Calculated properties

* Bi2Pd3RhO8 [No. 2]: r2SCAN elastic tensor component C45 4.2 GPa, elastic tensor component C46 3.0 GPa, elastic tensor component C56 7.4 GPa